Simulation summary

crystal  symmetry  method  remark  formation energy [eV/atom]
Ag4Cl5Na  #139  DFT-LDA  doubtful: it includes the strain energy of another functional's geometry  -0.79
H4SnN2F2  C2/m  rVV10  -  -1.02
AsCuGeTe  #160  TM  -  0.05
Au3Hf2Pd  #99  DFT-LDA  doubtful: it includes the strain energy of another functional's geometry  -0.75
Ca2PtSe  #166  PET-MAD-S 1.6+D3(BJ) (machine-learned potential)  -  -1.46
Mo3Ta2NbC6  P-3m1  HSE06 hybrid DFT  doubtful: it includes the strain energy of another functional's geometry  -0.27
Al5Bi3Se3  #25  DFT-LDA  -  -0.27
MoWB  Cmcm  r2SCAN+SOC  -  -0.30
Cs2Cu2SSe  #38  DFT (PBEsol)  -  -0.73
Gd4O4SSe  #12  r2SCAN meta-GGA  -  -3.38
Ca4FH7  #215  DFT (PBEsol)  -  -1.00
MoNbSSe3  #156  rev-vdW-DF2  -  -0.82
TiIr2  Cmmm  rSCAN  doubtful: it includes the strain energy of another functional's geometry  -0.86
AlW  #129  optB88-vdW  doubtful: it includes the strain energy of another functional's geometry  -0.08
CuIr3  Cmmm  SevenNet-l3i5 (machine-learned potential)  -  0.10
Cl5Cs2Ga  #107  r2SCAN+D3(BJ)-ATM  -  -1.93
AgAu2BaZn2  #164  WC  -  -0.38
AuCu4La  #216  r2SCAN+SOC  -  -0.27
YCuTl5  P4/mmm  LAK  doubtful: it includes the strain energy of another functional's geometry  0.15
NbO5P  #129  DFT (PBEsol)  -  -2.54
Pb2SnSSe2  P-3m1  optB86b-vdW  -  -0.59
Ga3O7P  #160  r2SCAN meta-GGA  -  -2.21
Cu2PtTi  #123  DFT-LDA  -  -0.28
Ga3IrLa  #107  vdW-DF-C09  -  -0.65